First-principles data

We ran PBEsol ΔSCF on r²SCAN+rVV10 geometries on a surface Cu atom (bonded to 9 Cu, and to Hf of the adsorbate; 0.3 Å below the adsorbate-free surface's top heavy atom) beside intact adsorbed HfI4 on pristine copper (111) substrate (1.14 nm⁻² coverage) (remark: its lab check passed, but had no case like this) and found that its BE(Cu 2p3/2) relative to the Fermi edge with single-line experimental calibration is 933.36 eV and its ΔBE(Cu 2p3/2) vs. the substrate peak is 0.55 eV.